Within optB88-vdW, hexagonal BiAu₂Ni₃ in P6̄m2, no. 187 is found to have a calculated Eg of 0.0 eV. cubic CdPtY₂ in Fm3̄m, no. 225 was studied in r2SCAN, where its calculated Eg equals 0.0 eV. periclase (MgO) (uniaxial strain ε = +1.6% along [110]) was studied in HSE06, where its calculated Eg equals 6.4 eV. When unstrained MgO (Fm-3m) is measured, the band gap is 7.7 eV (direct, optical). Within HSE06, rhombohedral Al₂Ga₅P₃Sb₄ in R3m, no. 160 (at 3 GPa) is found to have a calculated Eg of 0.2 eV. orthorhombic Zn₆Pd₃TiZr₂ in Imm2, no. 44 was studied in HSE06, where its calculated Eg equals 0.0 eV. Within PBEsol, RuCuAl in I4mm is found to have a calculated Eg of 0.0 eV. Within revM06, tetragonal Si₃Ge₂Sn in I4̄m2, no. 119 (uniaxial strain ε = -1.2% along [001]) is found to have a calculated Eg of 1.8 eV. Within HSE06, monoclinic ordered AgBiS₁.₅Se₀.₅ in C2, no. 5 (in the Ag₂Tl₂S₃Se lattice) is found to have a calculated Eg of 1.0 eV. Pd5Sn in C2/m (+1.5% biaxial strain in the (010) plane) was studied in HSE06, where its calculated Eg equals 0.0 eV. monoclinic ordered Sc₀.₆Al₀.₄N in C2/m, no. 12 was studied in r²SCAN-L, where its calculated Eg equals 0.8 eV. Within r²SCAN+D3(BJ), rhombohedral ordered In₀.₇₅Ga₀.₂₅Se₀.₇₅S₀.₂₅ in R3m, no. 160 is found to have a calculated Eg of 0.9 eV. Within AM05, monoclinic ordered Cd₀.₂₅Hg₀.₂₅Zn₀.₅S in Cm, no. 8 (+1.5% [010] uniaxial strain, lateral dimensions fixed) is found to have a calculated Eg of 1.0 eV.